Computed values

LiPbUS4 (Imma)
functional: r²SCAN
net spin moment: 0.00 μ_B/atom

TiV₄Mn₅ (P4/mmm)
functional: r²SCAN
mean Bader basin volume V_Bader of Ti: 10.5 Å^3
mean Bader basin volume V_Bader of V: 11.4 Å^3
mean Bader basin volume V_Bader of Mn: 15.2 Å^3

K₂Ca₃Si₃O₁₀ (C2/c)
functional: r²SCAN
electric field gradient Vzz at K: -1.31 ×10²¹ V/m²
asymmetry parameter η of the K EFG tensor: 0.50
magnitude of the K quadrupole coupling constant: 1.91 MHz
maximum potassium nuclear quadrupole resonance (NQR) frequency: 0.995 MHz

SrAu₄In₄ (P4₂/nmc)
functional: r²SCAN
real permittivity ε′ at 633 nm: -13
ε″(633 nm): 18